[r2SCAN] hexagonal MgSc6Sn [P-6m2]: mean atomic volume = 23.4 Å³/atom
[PET-OMat-S (machine-learned potential)] tetragonal TaW [P4/nmm]: mean atomic volume = 17.1 Å³/atom
[PET-OMAD-S (machine-learned potential)] Mg5La6Ag [Cmmm] (remark: doubtful: it relaxed to a cell whose proportions differ from the given one's by over 8%): mean atomic volume = 29.2 Å³/atom
[r2SCAN+rVV10] cubic HfNiGe [F-43m]: mean atomic volume = 16.3 Å³/atom
[MACE-MPA-0 (machine-learned potential)] monoclinic Sc3HfO6 [P2_1/m]: mean atomic volume = 11.2 Å³/atom
[SCAN] orthorhombic Hf2TaZr3GaBi2 [Amm2]: mean atomic volume = 21.4 Å³/atom
[PBEsol] La2Ru2Ir2AsP3 [C2]: mean atomic volume = 17.8 Å³/atom
[r2SCAN] rhombohedral BaRhPt2Ga4 [R-3m]: mean atomic volume = 19.2 Å³/atom
[WC] orthorhombic K2TlInAu4I8 [P222]: mean atomic volume = 34.4 Å³/atom
[PBEsol] triclinic NaInAs [P-1]: mean atomic volume = 26.6 Å³/atom
[PET-OMAD-S (machine-learned potential)] trigonal NbTi2SiC4 [P3m1]: mean atomic volume = 12.5 Å³/atom
[HSE06] orthorhombic SrSn2O3 [Cmcm]: mean atomic volume = 18.9 Å³/atom